DFT results

* pilsenite (Bi4Te3) in R-3m, biaxially strained by +1.5% in the (0001) plane: GFN1-xTB (tight binding) strain energy Es 2.319 meV per atom, average in-plane stress (σxx + σyy)/2 (tensile > 0) 0.819 GPa
* Cd3HgS2Se2 in P3m1, biaxially strained by -1% in the (0001) plane: MACE-MPA-0 (machine-learned potential) strain energy Es 1.400 meV per atom, average in-plane stress (σxx + σyy)/2 (tensile > 0) -0.795 GPa
* HfGeZrTiO8 in I-4, +2.4% biaxial strain in the (001) plane: r2SCAN strain energy Es 16.88 meV per atom, average in-plane stress (σxx + σyy)/2 (tensile > 0) 10.87 GPa
* H2Na2OTe in Pm, -2% [010] uniaxial strain: MACE-MPA-0 (machine-learned potential) strain energy Es 0.875 meV per atom, σ (uniaxial, tension positive) -0.762 GPa
* β-tin nitride in P63/m, +3% strain along [0001], no Poisson relaxation: PBE strain energy Es 10.67 meV per atom, σ (uniaxial, tension positive) 6.634 GPa
* NiAs-type titanium arsenide, +1.6% (0001) biaxial strain, out-of-plane dimension fixed: PET-MAD-S 1.6 (machine-learned potential) strain energy Es 6.625 meV per atom, average in-plane stress (σxx + σyy)/2 (tensile > 0) 3.643 GPa
* Mg4SSeTe2 in P-42m, +0.5% biaxial strain in the (001) plane: LDA strain energy Es 0.155 meV per atom, average in-plane stress (σxx + σyy)/2 (tensile > 0) 0.192 GPa
* CdHg2Te4Zn in Pmm2, +2.4% strain along [001], no Poisson relaxation: PBE strain energy Es 2.750 meV per atom, σ (uniaxial, tension positive) 1.124 GPa
* GeO6Si2 in C222, +2% (100) biaxial strain, out-of-plane dimension fixed: PBEsol strain energy Es 8.943 meV per atom, average in-plane stress (σxx + σyy)/2 (tensile > 0) 4.907 GPa
* HfTiO4 (hafnium titanate) in I-4m2, +2% [001] uniaxial strain: PBEsol strain energy Es 1.819 meV per atom, σ (uniaxial, tension positive) 2.492 GPa
* cobalt triphosphide skutterudite, biaxially strained by +1.5% in the (111) plane: PET-MAD-S 1.6 (machine-learned potential) strain energy Es 5.459 meV per atom, average in-plane stress (σxx + σyy)/2 (tensile > 0) 4.019 GPa
* AsGaInP in P3m1, biaxially strained by +0.5% in the (11-20) plane: PBEsol strain energy Es 0.471 meV per atom, average in-plane stress (σxx + σyy)/2 (tensile > 0) 0.694 GPa
* ZrTiO4 (zirconium titanate) in Cmmm, +2% [100] uniaxial strain: PET-OMat-S (machine-learned potential) strain energy Es 4.745 meV per atom, σ (uniaxial, tension positive) 6.357 GPa
* IrSi8Ti4W3 in Pm, +2% [010] uniaxial strain: PET-MAD-S 1.6 (machine-learned potential) (remark: doubtful: it relaxed to a cell whose proportions differ from the given one's by over 8%) strain energy Es 1.169 meV per atom, σ (uniaxial, tension positive) 1.111 GPa
* AsIn2P in I-42d, +0.5% [001] uniaxial strain: GFN1-xTB (tight binding) strain energy Es 0.080 meV per atom, σ (uniaxial, tension positive) 0.184 GPa
* AlGaO4Zn in R3m, +3% strain along [11-20], no Poisson relaxation: PET-OMat-S (machine-learned potential) strain energy Es 7.420 meV per atom, σ (uniaxial, tension positive) 7.220 GPa
* tetragonal perovskite NO2SrTa, +2.4% (001) biaxial strain, out-of-plane dimension fixed: PET-MAD-S 1.6 (machine-learned potential) strain energy Es 17.16 meV per atom, average in-plane stress (σxx + σyy)/2 (tensile > 0) 8.444 GPa
* In4SbP3 in P-43m, +4.5% biaxial strain in the (001) plane, other dimensions held: PET-OMAD-S (machine-learned potential) strain energy Es 39.32 meV per atom, average in-plane stress (σxx + σyy)/2 (tensile > 0) 4.593 GPa
* GaInSe2 in P3m1, -1.5% [11-20] uniaxial strain: PET-MAD-S 1.6+D3(BJ) (machine-learned potential) strain energy Es 1.519 meV per atom, σ (uniaxial, tension positive) -1.195 GPa
* WMoS4, sheet, -2% uniaxial strain along a shortest lattice vector: MACE-MPA-0 (machine-learned potential) strain energy Es 5.738 meV per atom, uniaxial stress (tension positive) -3.155 N/m
* Si4Ti3Zr in Cmc21, biaxially strained by -3% in the (100) plane: PET-OMat-S (machine-learned potential) strain energy Es 24.70 meV per atom, average in-plane stress (σxx + σyy)/2 (tensile > 0) -8.582 GPa
* Be2STe3Zn2 in Cm, +3% (001) biaxial strain, out-of-plane dimension fixed: PBEsol strain energy Es 16.26 meV per atom, average in-plane stress (σxx + σyy)/2 (tensile > 0) 3.692 GPa
* BiSb3Se2Te4 in Cm, +1.6% (001) biaxial strain, out-of-plane dimension fixed: PBEsol strain energy Es 3.338 meV per atom, average in-plane stress (σxx + σyy)/2 (tensile > 0) 1.050 GPa
* Al3GaIn2N6 in Cm, under +4.5% shear between [100] and [010]: PBEsol strain energy Es 6.182 meV per atom, τ 3.624 GPa
* Sc2In3AlN6 in Pm, +2% uniaxial strain along [100], other dimensions held: r2SCAN strain energy Es 4.910 meV per atom, σ (uniaxial, tension positive) 7.089 GPa
* BiSb3Se3Te3, atomically thin sheet, +2% in-plane uniaxial strain perpendicular to the shortest lattice vector: MACE-MPA-0+D3(BJ) (machine-learned potential) strain energy Es 1.586 meV per atom, uniaxial stress (tension positive) 0.838 N/m
* BaSrTi2O6 (BST50) in P4mm, biaxially strained by -1.5% in the (001) plane: rigid-ion Morse (force field) (remark: doubtful) strain energy Es 4.257 meV per atom, average in-plane stress (σxx + σyy)/2 (tensile > 0) -3.747 GPa
* tetragonal hafnia, +2% [001] uniaxial strain: LDA strain energy Es 4.240 meV per atom, σ (uniaxial, tension positive) 6.499 GPa
* PdNi3SiGe3 in Pm, +1.2% uniaxial strain along [100]: LDA (remark: doubtful) strain energy Es 1.000 meV per atom
* AsF6KRb2 in Fm-3m, under +1.5% shear between [001] and [110]: r2SCAN strain energy Es 0.101 meV per atom, τ 0.104 GPa
* AlGa3O6 in R3, +2% (0001) biaxial strain, out-of-plane dimension fixed: GFN1-xTB (tight binding) strain energy Es 8.842 meV per atom, average in-plane stress (σxx + σyy)/2 (tensile > 0) 6.547 GPa
* Al2GaIn5N8 in Cm, biaxially strained by -3.6% in the (001) plane: CHGNet 0.3.0 (machine-learned potential) strain energy Es 19.03 meV per atom, average in-plane stress (σxx + σyy)/2 (tensile > 0) -6.000 GPa